First-principles data

bare cubic-phase TaN(100) with a distortion, reaction C4H10O3P* + H2O → BuPO3H2 + OH* at a full inhibitor layer of butylphosphonic acid (bound by BuPO3H2 → PC4H10O3* + ½ H2; 5.2 per nm²), 1.54 nm² cell | rev-vdW-DF2//r2SCAN+rVV10 (remark: r2SCAN+rVV10 missed its lab check on layers' densities and losses; the ideal slab's distortion is peculiar to this cell; the reference surface relaxed to a lower form) | activation barrier from the adsorbed state 0.44 eV | apparent activation energy relative to the separated reactants 0.34 eV
Cl(0.5 ML, fourfold hollow)/Cu(100) in a c(2×2) structure, reaction RuO4 → RuO3* + O*, 1.01 nm² cell | r2SCAN+rVV10 (remark: other bonds change too; the saddle may be that of another motion) | d_TS(Ru–O) of the bond cleaved in the reaction 3.40 Å | TS imaginary frequency (lower bound) 55 cm^-1
amorphous HfO2 with 6.7 OH per nm², reaction O-[C3H9Si]* + HfCp(OMe)3 → O-Hf(C5H5)(OMe)2* + [C3H9Si]OMe (HfCp(OMe)3 = (cyclopentadienyl)trimethoxohafnium) at a full inhibitor layer of (dimethylamino)trimethylsilane (bound by SiMe3(NMe2) + H* → SiC3H9* + C2H7N; 2.5 per nm²), less one molecule per cell,, 1.19 nm² cell, gas at 10 Pa | transition-state theory on optB88-vdW//r2SCAN+rVV10 (remark: not checked against measurements; from a constrained structure, not a true saddle; one patch of a glass that a learned potential made; with estimated vibrations) | log10 of the site-normalised net rate (s⁻¹) at 150 °C, parallel reactions not considered -2.8 | log10 of the site-normalised net rate (s⁻¹) at 250 °C, parallel reactions not considered -3.2 | log10 of the site-normalised net rate (s⁻¹) at 350 °C, parallel reactions not considered -3.7
hydroxylated wurtzite ZnO(0001) (5.6 bridging OH/nm²), bis(ethylcyclopentadienyl)ruthenium adsorbed on a full inhibitor layer of (dimethylamino)trimethylsilane (bound by SiMe3(NMe2) + H* → SiC3H9* + C2H7N; 2.8 per nm²), less one molecule per cell,, 1.44 nm² cell, gas at 10 Pa | transition-state theory on r2SCAN+rVV10 (remark: not checked against measurements; the polar slab has an unscreened field; with estimated vibrations) | log10 θ_mol,eq (fractional, non-reactive) at 250 °C -5.2
W (110), bare, reaction HfCl4 → HfCl3* + Cl* at a full inhibitor layer of (tert-butyl)(dimethylamino)dimethylsilane (bound by SiMe2(tBu)(NMe2) → SiC8H20N* + ½ H2; 2.0 per nm²), less one molecule per cell,, 1.48 nm² cell, gas at 10 Pa | transition-state theory on optB88-vdW//r2SCAN+rVV10 (remark: not checked against measurements; the product can fall back, so it assumes a further step that takes 1 s; with estimated vibrations) | log10 of the site-normalised net rate (s⁻¹) at 150 °C, parallel reactions not considered -5.8 | log10 of the site-normalised net rate (s⁻¹) at 250 °C, parallel reactions not considered -4.6 | log10 of the site-normalised net rate (s⁻¹) at 350 °C, parallel reactions not considered -3.8
bare TiN(100), bis(ethylcyclopentadienyl)ruthenium adsorbed on a full inhibitor layer of CF3C2H4SH (bound by CF3C2H4SH → C3H4SF3* + ½ H2; 5.6 per nm²), 1.78 nm² cell, gas at 10 Pa | transition-state theory on r2SCAN+rVV10 (remark: not checked against measurements; with estimated vibrations) | log10 θ_mol,eq (fractional, non-reactive) at 250 °C -8.5
clean C54-TiSi2(001), reaction C4H9S* + H2 → BuSH + H* at a full inhibitor layer of butanethiol (bound by BuSH → C4H9S* + H*; 5.1 per nm²), 1.57 nm² cell | r2SCAN+rVV10 (remark: this method missed its lab check on layers' densities and losses; a higher saddle may lie on the way; the slab has a lower form) | activation barrier from the adsorbed state 0.79 eV | apparent activation energy relative to the separated reactants 0.76 eV
AlN(0001), with NH2 on three in four of the top Al atoms and NH3 on the rest, carrying the product of Ru(chd)(CO)3 → Ru(chd)(CO)2* + CO, H2 adsorbed, 1.00 nm² cell | optB88-vdW//r2SCAN+rVV10 (remark: not checked against measurements; the polar slab has an unscreened field) | molecular ΔE_ads (negative for binding) -0.37 eV
β-Si3N4(0001) with 6.0 OH and 6.0 NH per nm², carrying the product of O-H* + RuCpEt(CO)2 → O-Ru(C5H5)(CO)2* + C2H6, reaction Ru(C5H5)(CO)2* + H2 → RuH(C5H5)(CO)2* + H* (with that H on an atom that held the fragment), 1.50 nm² cell, gas at 10 Pa | transition-state theory on optB88-vdW//r2SCAN+rVV10 (remark: not checked against measurements; a by-product's leaving isn't counted; a product has no bond to the surface, and might desorb; other bonds change too; the slab has a lower form) | log10 of the site-normalised net rate (s⁻¹) at 150 °C, parallel reactions not considered -13.1 | log10 of the site-normalised net rate (s⁻¹) at 250 °C, parallel reactions not considered -9.9 | log10 of the site-normalised net rate (s⁻¹) at 350 °C, parallel reactions not considered -7.8 | log10 of the site-normalised net rate (s⁻¹) at 450 °C, parallel reactions not considered -7.6
hydroxylated (0001) surface of hexagonal La2O3 with 10.0 OH groups per nm², reaction O-H* + HfCp(NMe2)3 → O-Hf(NMe2)3* + CpH (HfCp(NMe2)3 = (cyclopentadienyl)tris(dimethylamido)hafnium), 1.20 nm² cell | ωB97M-V//r2SCAN+rVV10 (remark: r2SCAN+rVV10 missed its lab check on barriers; a lower path may exist; other bonds change too; the slab has a lower form; the surface has many forms, and lower ones may exist) | apparent activation energy relative to the separated reactants -0.72 eV
Ru (0001), bare, reaction [C12H28NSi]* + HfCl4 → Cl* + [C12H28NSi]HfCl3* at a full inhibitor layer of (dimethylamino)dimethyl(octyl)silane (bound by SiMe2(nOct)(NMe2) → SiC12H28N* + ½ H2; 1.9 per nm²), less one molecule per cell,, 1.57 nm² cell | r2SCAN+rVV10 (remark: not checked against measurements; the reference layer relaxed to a lower form) | ΔE_rxn (separated reactants → adsorbed products) -0.47 eV
methylated amorphous SiO2 (a model of SiOCH), with 2.8 Si-CH3 and 1.4 OH per nm², carrying the product of O-H* + Mo(C6H6)2 → O-Mo(C6H6)(C6H6·H)*, reaction Mo(C6H6)(C6H6·H)* + H2 → Mo(C6H6·H)(H2)* + C6H6 (with the co-reactant's H-H bond parted), 1.45 nm² cell | HSE06-D3(BJ)//r2SCAN+rVV10 (remark: not checked against measurements; a lower path may exist; one patch of a glass that a learned potential made; the slab may have a lower form) | activation barrier from the adsorbed state 0.83 eV | apparent activation energy relative to the separated reactants 0.75 eV
disordered RuO2 layer on Ru(0001), with 3.8 OH per nm² (a model of ruthenium's native oxide), carrying the product of MoCl5 → MoCl4* + Cl*, H2 adsorbed, 1.57 nm² cell, gas at 10 Pa | transition-state theory on optB88-vdW//r2SCAN+rVV10 (remark: not checked against measurements; a structure isn't fully relaxed; its electronic state is in doubt; one patch of a glass that a learned potential made; the precursor's own reaction is doubtful) | log10 θ_mol,eq (fractional, non-reactive) at 250 °C -7.6
a-Al2O3 slab with 7.2 surface OH per nm², reaction C8H11O2Si* + H2 → C8H12O2Si + H* at a full inhibitor layer of trimethoxy(phenyl)silane (bound by SiPh(OMe)3 + H* → SiC8H11O2* + CH4O; 1.8 per nm²), 1.11 nm² cell | r2SCAN+rVV10 (remark: this method missed its lab check on layers' densities and losses; a higher saddle may lie on the way; one patch of a glass that a learned potential made; the slab has a lower form) | activation barrier from the adsorbed state 2.04 eV | apparent activation energy relative to the separated reactants 1.95 eV
hydroxylated monoclinic ZrO2(-111) facet bearing 4.5 bridging OH groups per square nanometer, H2 adsorbed on a full inhibitor layer of ethanol (bound by EtOH + OH* → C2H5O* + H2O; 4.5 per nm²), 1.33 nm² cell, gas at 10 Pa | transition-state theory on ωB97M-V//r2SCAN+rVV10 (remark: r2SCAN+rVV10 missed its lab check on layers' densities and losses) | log10 θ_mol,eq (fractional, non-reactive) at 250 °C -7.7
H-terminated Si0.5Ge0.5(100)-(2×1) (one H per dimer atom), reaction Ge-H* + MoO2Cl2 → Ge-MoO2Cl* + HCl, 1.22 nm² cell | HSE06-D3(BJ)//r2SCAN+rVV10 (remark: r2SCAN+rVV10 missed its lab check on barriers; one random arrangement of the alloy) | activation barrier from the adsorbed state 1.10 eV | apparent activation energy relative to the separated reactants 0.43 eV
wurtzite CoO(0001) with 5.7 bridging OH per nm² (a model of cobalt's native oxide), H2O adsorbed on a full inhibitor layer of butanethiol (bound by BuSH + OH* → C4H9S* + H2O; 5.7 per nm²), 1.40 nm² cell | HSE06-D3(BJ)//r2SCAN+rVV10 (remark: r2SCAN+rVV10 missed its lab check on layers' densities and losses; includes a rearrangement of the surface) | molecular ΔE_ads (negative for binding) -0.13 eV
dimerized Si(100)-(2×1) surface saturated with one H atom per dimer atom, MoO2Cl2 adsorbed, 1.18 nm² cell, gas at 10 Pa | transition-state theory on optB88-vdW//r2SCAN+rVV10 (remark: not checked against measurements; a lower, reacted state exists) | log10 θ_mol,eq (fractional, non-reactive) at 250 °C -8.3
Mo (110), bare, reaction Mo(CO)6 → Mo(CO)5* + CO* at a full inhibitor layer of butyltrihydroxysilane (bound by Si(nBu)(OH)3 → SiC4H11O3* + ½ H2; 5.2 per nm²), 1.54 nm² cell, gas at 10 Pa | transition-state theory on r2SCAN+rVV10 (remark: not checked against measurements; an inhibitor lifts off the surface, over an unknown barrier; from a constrained structure, not a true saddle; includes a rearrangement of the surface; other bonds change too; the inhibitors move aside, over an unknown barrier; the reference layer relaxed to a lower form; with estimated vibrations) | log10(A / s⁻¹) for the reaction from the adsorbed state at 250 °C 9.0 | log10 of the rate constant from the adsorbed state in s⁻¹ at 250 °C -54.6